Relaxed structures from a DFT study of one impact of a neutral 25 eV Ar atom on Si(111), with one H on each top Si atom, after 5.2 exchanges per nm² of H for F; incident along the normal, on a line that passes 1.28 Å from F 1.6 Å above the top and 1.25 Å from Si 0.1 Å below the top

They can include metastable forms, forms that only their symmetry keeps from distorting, and reference structures, such as a clean host or a free molecule. Many lattices were held, and may come from another functional. Learned potentials proposed many of the starting structures, and made any amorphous part.

A slab (6 F, 12 H and 72 Si atoms), relaxed in r2SCAN with the first 27 atoms held:
90
Lattice="-5.7655 9.9861 0 -5.7655 -9.9861 0 0 0 27.3" pbc="T T F"
H -5.766 -5.548 2
H -7.687 -2.219 2
H -3.844 -2.219 2
H -9.609 1.11 2
H -5.766 1.11 2
H -1.922 1.11 2
H -7.687 4.438 2
H -3.844 4.438 2
H -5.766 7.767 2
Si -5.766 -5.548 3.496
Si -7.687 -2.219 3.496
Si -3.844 -2.219 3.496
Si -9.609 1.11 3.496
Si -5.766 1.11 3.496
Si -1.922 1.11 3.496
Si -7.687 4.438 3.496
Si -3.844 4.438 3.496
Si -5.766 7.767 3.496
Si -3.844 -6.657 4.28
Si -5.766 -3.329 4.28
Si -1.922 -3.329 4.28
Si -7.687 0 4.28
Si -3.844 0 4.28
Si 0 0 4.28
Si -5.766 3.329 4.28
Si -1.922 3.329 4.28
Si -3.844 6.657 4.28
Si -3.846 -6.655 6.629
Si -5.766 -3.327 6.627
Si -1.921 -3.327 6.629
Si -7.687 0.001 6.629
Si -3.844 0.002 6.629
Si -0.001 0.001 6.629
Si -5.766 3.33 6.628
Si -1.921 3.33 6.629
Si -3.845 6.66 6.629
Si -5.766 -7.77 7.417
Si -7.688 -4.439 7.414
Si -3.845 -4.438 7.414
Si -9.61 -1.11 7.415
Si -5.766 -1.112 7.416
Si -1.923 -1.111 7.415
Si -7.689 2.219 7.415
Si -3.845 2.219 7.416
Si -5.766 5.545 7.417
Si -5.766 -7.767 9.77
Si -7.69 -4.439 9.767
Si -3.844 -4.438 9.767
Si -9.608 -1.11 9.767
Si -5.767 -1.11 9.77
Si -1.924 -1.11 9.767
Si -7.688 2.22 9.768
Si -3.845 2.219 9.769
Si -5.767 5.545 9.772
Si -5.767 -5.549 10.551
Si -7.689 -2.224 10.553
Si -3.845 -2.222 10.552
Si -9.609 1.106 10.553
Si -5.767 1.107 10.555
Si -1.925 1.106 10.553
Si -7.692 4.435 10.558
Si -3.844 4.435 10.557
Si -5.766 7.765 10.551
Si -5.765 -5.532 12.902
Si -7.679 -2.222 12.907
Si -3.854 -2.221 12.905
Si -9.622 1.105 12.908
Si -5.765 1.126 12.904
Si -1.912 1.106 12.909
Si -7.681 4.436 12.911
Si -3.854 4.436 12.91
Si -5.765 7.785 12.903
Si -7.684 -6.657 13.639
Si -3.849 -6.66 13.646
Si -7.684 0.002 13.639
Si -3.849 0.001 13.643
Si -7.684 6.66 13.638
Si -3.848 6.659 13.646
Si -5.767 -3.328 13.692
Si -0.002 0.001 13.703
Si -5.768 3.33 13.694
H -5.767 -3.334 15.182
H -5.767 3.324 15.184
F -7.663 6.656 15.25
H -5.767 9.981 15.193
F -7.663 -6.665 15.251
F -3.862 -6.677 15.258
F -7.651 0.004 15.25
F -3.881 -0.003 15.255
F -3.863 6.649 15.257

A slab after an impact (1 Ar, 6 F, 12 H and 72 Si atoms), relaxed in r2SCAN with the first 27 atoms held:
91
Lattice="-5.7655 9.9861 0 -5.7655 -9.9861 0 0 0 27.3" pbc="T T F"
H -5.766 -5.548 2
H -7.687 -2.219 2
H -3.844 -2.219 2
H -9.609 1.11 2
H -5.766 1.11 2
H -1.922 1.11 2
H -7.687 4.438 2
H -3.844 4.438 2
H -5.766 7.767 2
Si -5.766 -5.548 3.496
Si -7.687 -2.219 3.496
Si -3.844 -2.219 3.496
Si -9.609 1.11 3.496
Si -5.766 1.11 3.496
Si -1.922 1.11 3.496
Si -7.687 4.438 3.496
Si -3.844 4.438 3.496
Si -5.766 7.767 3.496
Si -3.844 -6.657 4.28
Si -5.766 -3.329 4.28
Si -1.922 -3.329 4.28
Si -7.687 0 4.28
Si -3.844 0 4.28
Si 0 0 4.28
Si -5.766 3.329 4.28
Si -1.922 3.329 4.28
Si -3.844 6.657 4.28
Si -5.765 -3.333 6.639
Si -11.523 0.002 6.621
Si -7.681 0.001 6.633
Si -3.854 0.006 6.626
Si -9.609 3.327 6.632
Si -5.766 3.329 6.634
Si -1.925 3.327 6.629
Si -7.691 6.642 6.63
Si -3.846 6.642 6.634
Si -5.772 -7.769 7.413
Si -7.685 -4.449 7.432
Si -3.847 -4.449 7.439
Si -9.608 -1.124 7.393
Si -5.762 -1.116 7.428
Si -1.925 -1.116 7.357
Si -7.684 2.22 7.425
Si -3.845 2.219 7.43
Si -5.772 5.539 7.443
Si -9.601 -1.135 9.735
Si -1.936 -1.133 9.688
Si -5.777 -7.769 9.765
Si -7.683 -4.455 9.792
Si -3.863 -4.461 9.803
Si -5.771 -1.116 9.785
Si -7.685 2.219 9.78
Si -3.847 2.229 9.791
Si -5.771 5.525 9.813
Si -7.693 -2.226 10.532
Si -9.616 1.089 10.504
Si -5.765 -5.579 10.597
Si -3.927 -2.278 10.636
Si -5.766 1.103 10.581
Si -1.927 1.157 10.601
Si -7.714 4.423 10.628
Si -3.842 4.436 10.585
Si -5.692 7.727 10.606
Ar -1.94 -1.16 12.248
Si -9.609 1.129 12.82
Si -7.688 -2.17 12.868
Si -5.759 1.134 12.949
Si -3.864 4.467 12.943
Si -5.812 -5.546 12.958
Si -7.679 4.401 13.002
Si -1.935 1.244 13.125
Si -5.596 7.748 13.145
Si -3.994 -2.316 13.212
Si -7.712 0.058 13.637
Si -5.752 3.329 13.748
Si -7.727 -6.55 13.793
Si -5.942 -3.368 13.823
Si -9.467 -3.347 13.785
Si -3.935 0.035 13.84
Si -11.426 0.116 13.85
Si -7.614 6.579 13.924
Si -3.879 -6.146 14.175
F -7.761 0.003 15.248
F -9.639 2.606 15.211
H -5.728 3.308 15.238
F -3.934 -4.962 15.287
H -6.185 -3.436 15.288
H -11.239 0.208 15.324
F -7.713 -6.444 15.403
F -9.265 -3.407 15.387
F -7.434 6.411 15.517
